DFT results

Compound; Symmetry; Case; Theory; Calculated minimum direct energy gap [eV]
PbS2; -; thin (010)-oriented layer, about 10 Å thick, with Sn for the outermost Pb; HSE06; 0.990
BiLaO3; P2_1/c; (010) slab, 9.5 Å film; HSE06; 3.754
PbSr3Te4; P4/mmm; -; r2SCAN; 1.691
Pd3K2Se4; Fmmm; -; r2SCAN; 1.000
Ga6Te3SeS2; Cm; -; HSE06+D3(BJ); 1.796
Hg4MgSeTe4; Imm2; (010) slab, 4.6 Å film; HSE06; 1.768
SrPtPoO6; P312; (11-20) surface, 8.1 Å film; rMS-RPBEl; 0.550
ZnSiO3; R3m; (11-20) slab, 7.8 Å film; HSE06; 4.735
HgCdSSe; P3m1; (11-20) slab, 4.2 Å film; HSE06; 2.720
CuCsBr3; I4/mmm; -; r2SCAN; 0.231
SiSn; P4_322; (001) slab, 4.5 Å film, hydrogen-capped; HSE06; 3.265
HgCd4SSe4; Imm2; (100) slab, 6.4 Å film; HSE06; 1.995
HgZn4SeTe4; R3m; (11-20) surface, 6.4 Å film; HSE06; 2.275
Al4PAs3; P3m1; (11-20) slab, 4.0 Å film; r2SCAN; 2.587
Bi3PS3; P21/m; (010) surface, 10.2 Å film; PBEsol+D3(BJ); 0.229
SnPo; F-43m; (110) slab, 5.1 Å film; HSE12; 1.754